1. WF6 adsorbate on the (101) surface of α-cristobalite SiO2 with a single silanol coverage of 4.9 per nm², coverage 0.61 per nm², intact: RPA+rSE@PBEsol//r2SCAN+rVV10 (remark: not checked against measurements) electronic adsorption energy ΔE_ads, exothermic negative -0.35 eV